First-principles data

Calculations on ordered GaP0.6Sb0.4 [R3m, #160] (under uniaxial strain of +1.6% in the [11-20] direction) with HISS yield a calculated E_g (direct) of 0.679 eV, an energy difference ΔE with respect to the unstrained lattice of 2.783 meV atom⁻¹ and a σ_uniaxial (tensile > 0) of 2.280 GPa.
With DSH, we obtain for ordered Mg0.5Zn0.25Cd0.25O [I-4, #82] a calculated E_g (direct) of 4.541 eV.
With HSEsol, we obtain for Ti4N3 [Cmmm, #65] a calculated energy band gap of 0.00 eV.
With PET-OMat-S+D3(BJ) (machine-learned potential), we obtain for ordered Mg0.5Hg0.5Te [P-4m2, #115] (ε_biax = +0.5% in the (001) plane) an energy difference ΔE with respect to the unstrained lattice of 0.159 meV atom⁻¹ and a ⟨σ_∥⟩ (tension positive) of 0.153 GPa.
With r2SCAN meta-GGA, we obtain for ordered K0.5Na0.5Se3At [R3, #146] a ρ of 3.986 g/cm3, an average nearest-neighbor distance of 2.730 Å, a unit-cell edge length a of 7.070 Å, a cell parameter along the c axis of 27.60 Å and a d_avg (Se site to first-shell neighbours) of 2.466 Å.
With rVV10, we obtain for Zr2HfS3Se3 [P3m1, #156] a Voigt–Reuss–Hill shear modulus of 23.37 GPa, a Young's modulus E in the Hill approximation of 57.98 GPa, an elastic tensor component C11 of 119.9 GPa, an elastic tensor component C12 of 26.04 GPa and an elastic tensor component C13 of 11.39 GPa.
Calculations on ScGaSe2O6F2 [Pm] (on the lattice of LuScSe2O6F2) with DSH yield a calculated E_g (direct) of 6.344 eV.
With HSE12, we obtain for AlInScN3 [P3m1, #156] (under uniaxial strain of -1.5% in the [1-100] direction) a calculated E_g (direct) of 3.816 eV.